Computed values

Task: estimate the r2SCAN meta-GGA result for diffusion of interstitial S in Ni-Al compound Ni2Al3 (P-3m1, no. 164) (at rest S takes a site of Ni and pushes that atom out, at the highest saddle for diffusion within the (001) plane, S next to 5 Ni and 4 Al, host Al displaced off the lattice sites).
Answer: shortest S-Ni distance 2.22 Å, shortest S-Al distance 2.59 Å, distance of S from the nearest ideal Al site (a vacated one) 0.32 Å and length of S's hop 1.44 Å